DFT results

| formula | case | theory | remark | result |
|---|---|---|---|---|
| F_O defect in a-In-Ga-Zn-O with a cation ratio of In:Ga:Zn = 5:1:6 | at an O site originally bonded to In at 2.14 Å, In at 2.20 Å, In at 2.21 Å, Fermi level at the conduction band minimum, against ½F2 and ½O2 | HSE06 (relaxed in HSE06) | a learned potential made the glass; not checked against measurements; one site in one model; includes a lasting rearrangement of the glass | E_form, charge state -1 -0.13 eV |
| Al in place of one Ti atom 4.2 Å below the Al-terminated γ-TiAl(110) surface | indices of the four-atom cell | RPBE on rescaled rev-vdW-DF2 geometries | the same calculation in rev-vdW-DF2 missed its lab check on pure metals | reaction energy ΔE for host + Al(s) → Al-substituted host + Ti(s) 0.09 eV |
| model 2 of the a-SiO2/a-InGaZnO4 interface with a nearby O vacancy and added F | 6.4 Å into the amorphous InGaZnO4 from interface 2 | HSE06 hybrid DFT | one site in one model; shallow levels aren't counted | lowest-formation-energy charge state across the whole amorphous InGaZnO4 band gap 1 e |
| gas-phase reaction HfCl3(OEt) → HfCl3 + OEt | - | PBE0-D3(BJ) | - | r(Hf-O), leaving ligand, reactant geometry 1.858 Å; summed Wiberg-Mayer bond order to the departing ligand 1.17; relaxed force constant of the dissociating bond 501 N/m; Bader charge of the leaving ligand in the reactant -0.56 e; D_e (frozen fragment geometries) 539 kJ/mol |